Simulation summary

* one Ta atom adsorbed on clean p(2×2)-reconstructed Si(100) with asymmetric dimers: HSE06//r²SCAN+rVV10 (remark: the same calculation in r2SCAN+rVV10 missed its lab check on barriers) activation energy for adatom hopping along the easiest direction 2.078 eV
* amorphous MgSiO3, reaction Si-O + HF → Si-F + H-O of one molecule with one Si-O bond, at one 1.7 Å bond picked as typical, with the attacked Si bonded to 4 O, and the leaving O to 2 Si and 1 Mg at angles of 110° and 111° to the bond, at the transition state: r²SCAN+rVV10 (remark: a learned potential made the glass; other bonds change too) Bader charge on Si at the site of attack 3.19 e, atoms-in-molecules (AIM) net charge of the leaving oxygen -1.57 e, AIM charge on the fluorine atom from the reactant molecule -0.84 e, partial charge (Bader) on the transferred H 0.68 e
* AlMe3 adsorbed on Ru(0001), with a quarter layer of O in hcp hollows (2×2), molecular adsorption, coverage 0.99 nm⁻²: r²SCAN+rVV10 (remark: not checked against measurements; partly dissociated, with a bond stretched by over 18%; at best metastable, as a reacted form is lower in r2SCAN+rVV10) adsorption energy with respect to half a free trimethylaluminum dimer -1.27 eV
* dangling bond of N3≡Ga• type near the Si3N4 interface with both polar faces of Al0.25Ga0.75N, 0.6 Å into the Al0.25Ga0.75N from interface 1, the metal face, (0001), of Al0.25Ga0.75N against Si3N4, total charge 0, reaction: Ga-H + HF → Ga-F + H2: RPBE (remark: one path at one site in one model; the bonds that change differ from those named; the start was held apart, and is no minimum; a doubtful saddle; no saddle lies above both ends; not checked against measurements) barrier for the forward reaction 0.00 eV
* NiCl2 (10-14), reaction Ni* + Cl* + Hhfac(g) → Ni(hfac)* + HCl(g) at a top Ni atom (originally bonded to 5 Cl), A = 1.44 nm² per surface cell: r²SCAN+rVV10 (remark: not checked against measurements) energy change on ligand uptake 0.32 eV
* In-Ga-Zn oxide (amorphous, 1:4:1 metal atomic ratio), Ga atom (bonded to 4 O; 2.54 Å from the defect) at interstitial H (charge +1; as a hydroxyl; nearest metals Ga at 2.3 Å, Zn at 2.5 Å, Ga at 2.5 Å, Ga at 2.5 Å and Zn at 2.8 Å): r2SCAN (remark: such values missed their lab check; a learned potential made the glass) C_Q (e²qQ/h) of ⁷¹Ga 16.1 MHz, quadrupolar asymmetry 0.42
* otherwise H-saturated Si(110), reaction CH3* + H* → CH4(g) (recombinative desorption) at two bonded surface atoms (Si-CH3 and Ge-H), lateral cell area of 1.25 nm²: RPBE//r²SCAN+rVV10 (remark: r2SCAN+rVV10 missed its lab check on barriers; a higher saddle may lie on the way) barrier height 2.45 eV, reverse activation energy from the adsorbed products 1.51 eV
* Si-terminated bare CoSi2(111) surface (outermost trilayer Si-Co-Si), surface Co atom (bonded to 7 Si, and to C of the adsorbate; 1.2 Å below the adsorbate-free surface's top heavy atom) beside intact adsorbed W(CO)6, coverage 0.91 × 10¹⁴ cm⁻²: r²SCAN on r²SCAN+rVV10 geometries (remark: partly dissociated, with a bond stretched by over 18%; at best metastable, as a reacted form is lower) ground-state QTAIM charge of Co -1.05 e, Bader charge of Co with the core hole (hole charge included) -0.75 e
* a free-standing (001) film of 6 cation layers cut from monoclinic (P21/c) ZrO2, with 1 × (O replaced by 2 Cl) on each face per 27 Å² cell: PBEsol on r²SCAN+rVV10 geometries (remark: not checked against measurements) surface energy (mean of both faces, relative to the crystal and free HCl and H2O at 0 K) 0.60 J/m², energy with respect to the bulk monoclinic (P21/c) phase and isolated HCl and H2O molecules at 0 K 167.3 meV per cation, total-energy change per oxygen atom of the bare film replaced by 2 Cl, with uptake of HCl and release of H2O (exothermic if negative) -1.588 eV, absolute electrostatic potential energy difference between the vacuum regions on either side of the slab 0.00 eV
* α-Al2O3 [R-3c], N_O–N_O, in the q = 0 charge state: r2SCAN net Bader charge of one aluminum atom located 2.7 Å from the centre of the defect 2.50 e, net Bader charge of one oxygen atom located 3.0 Å from the centre of the defect -1.68 e, net Bader charge of one oxygen atom located 3.2 Å from the centre of the defect -1.68 e, net Bader charge of one oxygen atom located 3.5 Å from the centre of the defect -1.68 e, net Bader charge of one aluminum atom located 3.6 Å from the centre of the defect 2.49 e, net Bader charge of one aluminum atom located 4.2 Å from the centre of the defect 2.51 e
* wurtzite AlN with Gd on 8.33% of the cation sites, (0001) film at 0% biaxial strain, one quasi-random Al44Gd4N48 cell, uniform polarization reversal through the layered hexagonal structure: LDA (remark: the same calculation in r2SCAN+rVV10 missed its lab check; real films switch at far lower fields) intrinsic coercive field for forward switching, from the steepest slope of the energy path 34.0 MV/cm, backward intrinsic coercive field (maximum-slope estimate from the switching path) 33.8 MV/cm
* 4H-SiC [P63mc], F_C–Ge_Si, 4H polytype, charge +3, Cs symmetry, atom: the defect's F, with 3 Si as neighbours: HSE06 at r²SCAN's lattice highest local vibrational mode (LVM) frequency with only this atom allowed to move 279 cm^-1